Calculated properties

The (La_Hf–Y_Zr) defect complex in ordered Hf0.5Zr0.5O2 [Pc] (polar orthorhombic phase, Hf and Zr in alternate (001) planes, charge -1, spin 1/2, about C1 symmetry, nucleus: O with 2 Hf at 2.13 to 2.20 Å, 1 Zr at 2.27 Å and 1 O at 2.28 Å, with the most spin) was studied in DD-PBE0 on HSE06 geometries (remark: this charge is never the stable one; the defect's images may have set the spin's place), where its isotropic ¹⁷O hyperfine constant A_iso equals -52.7 MHz, its anisotropic part b of the ¹⁷O hyperfine interaction (A∥ = a_iso + 2b) equals -85.5 MHz, its ¹⁷O nuclear quadrupole coupling e²Qq/h equals -8.18 MHz and its Voronoi atomic spin population ρ equals 0.537 electrons.
Within PBEsol on HSE06 geometries, Ga on Mg's site next to interstitial H in MgO [Fm-3m] (charge +1, spin 1/2, about C4v symmetry, nucleus: O with 1 H at 1.03 Å and 5 Mg at 1.93 to 2.18 Å, 1.03 Å from the atom with the most spin) (remark: this charge is never the stable one) is found to have an isotropic ¹⁷O hyperfine constant A_iso of -144 MHz, an anisotropic part b of the ¹⁷O hyperfine interaction (A∥ = a_iso + 2b) of -23.9 MHz, a ¹⁷O nuclear quadrupole coupling e²Qq/h of -4.87 MHz and a Voronoi atomic spin population ρ of 0.132 electrons.
The (C_O–C_O) defect complex in alpha-Al2O3 (charge 0, spin 1, about C1 symmetry, nucleus: O with 4 Al at 1.83 to 2.06 Å, 3.48 Å from the atom with the most spin) was studied in PBEsol on HSE06 geometries, where its isotropic ¹⁷O hyperfine constant A_iso equals -9.07 MHz, its anisotropic part b of the ¹⁷O hyperfine interaction (A∥ = a_iso + 2b) equals -1.90 MHz, its ¹⁷O nuclear quadrupole coupling e²Qq/h equals 1.89 MHz and its Voronoi atomic spin population ρ equals 0.026 electrons.
Ba on Hf's site next to interstitial Li in monoclinic HfO2 [P21/c] (charge 0, spin 1/2, about C1 symmetry, nucleus: O with 1 Li at 1.96 Å, 2 Hf at 2.00 to 2.09 Å, 1 O at 2.06 Å and 1 Ba at 2.51 Å, 2.06 Å from the atom with the most spin) was studied in HSE06 (remark: this charge is never the stable one), where its isotropic ¹⁷O hyperfine constant A_iso equals -69.7 MHz, its anisotropic part b of the ¹⁷O hyperfine interaction (A∥ = a_iso + 2b) equals -61.1 MHz, its ¹⁷O nuclear quadrupole coupling e²Qq/h equals -4.78 MHz, its asymmetry parameter η equals 0.35, its Voronoi atomic spin population ρ equals 0.358 electrons and its s-projected spin magnetization within the atom's PAW sphere equals 0.011 electrons.
The (Ga_Zr–Va_O) defect complex in monoclinic ZrO2 (charge 0, spin 1/2, on the O site with 3 Zr at a mean 2.09 Å, about C1 symmetry, nucleus: O with 1 Ga at 2.01 Å and 2 Zr at 2.04 to 2.07 Å, 3.67 Å from the atom with the most spin) was studied in HSE06 (remark: this charge is never the stable one), where its isotropic ¹⁷O hyperfine constant A_iso equals -20.7 MHz, its anisotropic part b of the ¹⁷O hyperfine interaction (A∥ = a_iso + 2b) equals -3.56 MHz, its ¹⁷O nuclear quadrupole coupling e²Qq/h equals -1.42 MHz, its asymmetry parameter η equals 0.41, its Voronoi atomic spin population ρ equals 0.042 electrons and its s-projected spin magnetization within the atom's PAW sphere equals 0.002 electrons.
Within r2SCAN on HSE06 geometries, the (Be_Ga–S_O) defect complex in beta-Ga2O3 (charge 0, spin 1/2, on the Ga site with 4 O at a mean 1.84 Å and the O site with 3 Ga at a mean 1.91 Å, about Cs symmetry, nucleus: O with 3 Ga at 1.84 to 1.93 Å, 3.07 Å from the atom with the most spin, mean of 2 alike) (remark: this charge is never the stable one; in a test radical the isotropic part was over 25% off the all-electron value) is found to have an isotropic ¹⁷O hyperfine constant A_iso of -6.32 MHz and an anisotropic part b of the ¹⁷O hyperfine interaction (A∥ = a_iso + 2b) of -3.34 MHz.
Within HSE06, Y_Sn in rutile SnO2 [P42/mnm] (charge 0, spin 1/2, about Cs symmetry, nucleus: O with 3 Sn at 2.06 to 2.10 Å, 2.84 Å from the atom with the most spin, mean of 2 alike) is found to have an isotropic ¹⁷O hyperfine constant A_iso of -2.49 MHz, an anisotropic part b of the ¹⁷O hyperfine interaction (A∥ = a_iso + 2b) of -4.72 MHz, a ¹⁷O nuclear quadrupole coupling e²Qq/h of 6.40 MHz, an asymmetry parameter η of 0.21, a Voronoi atomic spin population ρ of 0.024 electrons and a s-projected spin magnetization within the atom's PAW sphere of 0.001 electrons.
Within PBEsol on HSE06 geometries, Mn_Ti in anatase TiO2 [I41/amd] (charge -2, spin 5/2, about D2d symmetry, nucleus: O with 2 Ti at 1.86 to 1.87 Å and 1 Mn at 2.19 Å, 2.19 Å from the atom with the most spin, mean of 2 alike) is found to have an isotropic ¹⁷O hyperfine constant A_iso of -7.26 MHz, an anisotropic part b of the ¹⁷O hyperfine interaction (A∥ = a_iso + 2b) of -1.08 MHz and a Voronoi atomic spin population ρ of 0.057 electrons.